Computed values

formula; system; theory; E_mix (reference: GeCr₂SiSe₆ and SnCr₂SiSe₆ sheets of the same type) [meV per atom]
ordered Sn₀.₂₅Ge₀.₂₅Si₀.₅CrSe₃; 2D sheet; PET-OMat-S (machine-learned potential); 1.037